First-principles data

Q: What does WC give for neutral interstitial Si (Si_i) in Sr2Zn3Al4Si (space group P-4m2) (30-atom host supercell)?
A: The density of states within about 0.4 eV of the Fermi energy is 0.328 states/eV per atom.

Q: What does HISS give for neutral interstitial Hf (Hf_i) in MnHfF6 (space group Fm-3m) (32-atom host supercell) (remark: doubtful)?
A: The calculated maximum gap around the Fermi energy is 2.876 eV.

Q: What does r2SCAN+rVV10 give for Zr2CoS4 (space group Cm)?
A: The density of states within about 0.4 eV of the Fermi energy is 0.290 states/eV per atom, the DOS spin polarization near EF is -72.17 % and the maximum local spin moment is 1.293 μ_B.

Q: What does DFT (PBEsol) give for N on the S site (N_S) (site 1 of 3) in a sheet of TaWS3Se (site fraction 1/18)?
A: The density of states within about 0.4 eV of the Fermi energy is 0.472 states/eV per atom.

Q: What does hybrid DFT (HSE06) give for the (110) facet of KCuH2 (space group C2/m) (8.3 Å thin film)?
A: The CBM depth below vacuum is 1.21 eV.

Q: What does v2-sregTM give for Cl on the S site (Cl_S) (next to 1 Ta and 2 V) in Ta2WVS8 (space group Pmm2) (site fraction 1/16)?
A: The density of states within about 0.4 eV of the Fermi energy is 0.413 states/eV per atom, the DOS spin polarization near EF is -19.33 %, the M_tot per cell is 2.618 μ_B and the maximum local spin moment is 0.959 μ_B.

Q: What does HISS give for anti-B-sesquioxide-type trimagnesium dinitride?
A: The calculated minimum direct energy gap is 3.483 eV.
Measurements on Mg3N2 (anti-bixbyite, Ia-3) find a band gap of 2.8 eV.

Task: estimate the DFT (r2SCAN) result for B on the N site (B_N) (next to 1 Hf and 5 Zr) in Hf3Zr2N5 (space group I4/mmm) (site fraction 1/25).
Answer: density of states within about 0.4 eV of the Fermi energy 0.308 states/eV per atom

Q: What does BEEF-vdW give for Au2SnBi (space group P-6m2)?
A: The density of states within about 0.4 eV of the Fermi energy is 0.408 states/eV per atom.

Q: What does hybrid DFT (HSE06) give for the (100) facet of BaGa3Al (space group I4mm) (6.8 Å thin film)?
A: The calculated bandgap is 0.00 eV.

Task: estimate the DFT (PBEsol) result for the (10-11) facet of Co2Cu2Al (space group R-3m) (4.4 Å thin film).
Answer: density of states within about 0.2 eV of the Fermi energy 1.002 states/eV per atom, DOS spin polarization near EF -48.77 % and maximum local spin moment 1.524 μ_B

Q: What does DFT (r2SCAN) give for Na on the Li site (Na_Li) in K2Li2RhO4 (space group C2/m) (with 12.5% sodium)?
A: The calculated maximum gap around the Fermi energy is 0.932 eV and the calculated energy of the lowest unoccupied state relative to the highest occupied state is 0.000 eV.

Task: estimate the HSE06@PBE result for the (110) surface of anatase HfO2 (space group I41/amd) (4.2 Å film).
Answer: calculated minimum direct energy gap 4.519 eV
When bulk HfO2 (phase not stated) is measured, the smallest direct gap is 5.9 eV.

Q: What does DFT (PBEsol) give for the (001) facet of lacunar spinel V4GaSe8 (space group F-43m) (5.0 Å thin film)?
A: The CBM depth below vacuum is 4.95 eV.

Q: What does DFT (r2SCAN) give for the (110) facet of WN (tungsten mononitride) (space group Pm-3m) (6.7 Å thin film)?
A: The γ_surf is 3.63 J m⁻².

Task: estimate the LAK result for Mg2Cd2Hg4Te3Se5 (space group I4mm).
Answer: density of states within about 0.4 eV of the Fermi energy 0.357 states/eV per atom

Q: What does DFT (PBEsol) give for Ta2CoAl3 (space group P6_3/mmc)?
A: The ΔHf is -0.42 eV/atom.

Task: estimate the DFT (PBEsol) result for a neutral In antisite on the Rh site (In_Rh) in RhAg2In (space group P4/mmm) (32-atom host supercell).
Answer: density of states within about 0.4 eV of the Fermi energy 0.367 states/eV per atom

Q: What does DFT (LDA) give for Mn on the Ge site (Mn_Ge) (site 3 of 3) in triclinic CaGe2O5 (site fraction 1/8)?
A: The M_tot per cell is 3 μ_B and the maximum local spin moment is 2.694 μ_B.

Task: estimate the PBEsol+DMFT result for a (010)-cut slab of FeCoSi (ca. 7 Å thick, outermost cobalt exchanged for zirconium).
Answer: maximum PM-phase persistent d-shell moment 1.280 μ_B, largest instantaneous d-shell moment m_inst 2.092 μ_B and m*/m_band 2.219

Task: estimate the rev-vdW-DF2 result for Li substituting for Nb in 2H-NbS2 (space group P63/mmc) (1 in 8).
Answer: ΔE_sub 3.13 eV

Task: estimate the BEEF-vdW result for neutral interstitial Ga (Ga_i) in Ca2ZnGa4Al3 (space group P-4m2) (30-atom host supercell).
Answer: density of states within about 0.4 eV of the Fermi energy 0.279 states/eV per atom

Q: What does DFT (PBEsol) give for Zr6Co6Li2Ni (space group Immm)?
A: The cell volume per atom is 14.9 A^3/atom.

Q: What does DFT (PBEsol) give for a (11-20) film of LaAg2Zn (about 11 Å thick (on the ordered crystal's own axes), with Cu for the outermost Ag)?
A: The density of states within about 0.2 eV of the Fermi energy is 0.760 states/eV per atom.

Task: estimate the BEEF-vdW result for LaPd4Hg (space group F-43m).
Answer: ΔHf -0.63 eV/atom

Task: estimate the DFT (LDA) result for the (10-10) facet of Ag5Cu4 (space group P31m) (8.3 Å thin film) (remark: doubtful).
Answer: density of states within about 0.2 eV of the Fermi energy 0.280 states/eV per atom

Q: What does hybrid DFT (HSE06) give for Bi on the Mo site (Bi_Mo) (site 3 of 3) in TaMo3Se8 (space group Pm) (site fraction 1/6) (remark: doubtful: it includes the strain energy of another functional's geometry)?
A: The ΔE_sub is 4.25 eV.

Q: What does SevenNet-l3i5 (machine-learned potential) give for Lu2ZrO5 (space group Cmcm)?
A: The minimum optical phonon frequency ω_min at the Γ point (imaginary modes negative) is 79.45 cm-1.

Task: estimate the HSE12s+SOC result for Nb4CoRh3 (space group Fmm2) (remark: doubtful: the cells may be in different spin or electronic states, so their differences needn't come from the stated change).
Answer: density of states within about 0.4 eV of the Fermi energy 0.761 states/eV per atom

Task: estimate the MS0 result for Ta2Mo2SSe6I (space group Cm) (intermediate pair configuration) (remark: doubtful: the average over energy may be far from the value at the Fermi level itself, and can even change the other way).
Answer: density of states within about 0.4 eV of the Fermi energy 0.349 states/eV per atom

Task: estimate the DFT (r2SCAN) result for Ti on the Al site (Ti_Al) in WAlO4 (space group C2/m) (site fraction 1/8).
Answer: cell length a 9.195 angstrom, b lattice parameter 5.695 angstrom, lattice constant c 4.598 angstrom and change in average atomic volume 1.280 %

Q: What does hybrid DFT (HSE06) give for Zr6PtIn (space group Pm-3)?
A: The density of states within about 0.4 eV of the Fermi energy is 0.747 states/eV per atom.